HSE06 on r2SCAN geometries predicts that a Ga atom (bonded to 5 O; 2.94 Å from the defect) at interstitial H (charge +1; as a hydroxyl; nearest metals Ga at 2.5 Å, In at 2.6 Å, In at 2.7 Å, In at 2.9 Å and Ga at 2.9 Å) in amorphous form of InGaZnO4 (remark: such values missed their lab check; a learned potential made the glass; includes a lasting rearrangement of the glass; the sign means little, as η is near 1) has a ⁷¹Ga quadrupole coupling constant (C_Q) of -10.7 MHz.